1. adsorbate-free Co (0001) facet, surface Co atom (bonded to 9 Co, and to Cl and W of the adsorbate; level with the adsorbate-free surface's top heavy atom; one of 3 alike) beside the adsorbed product of the step WCl5 → WCl4* + Cl*, adsorbed at a surface density of 1.19 × 10¹⁴ per cm²: r²SCAN+rVV10 (remark: the program warned about the relaxation's electronic state; the product may have lower forms) shortest bond length Co-Co 2.40 Å, longest bond length Co-Co 2.54 Å, bond length Co-Cl (to the adsorbate) 2.36 Å, bond length Co-W (to the adsorbate) 2.71 Å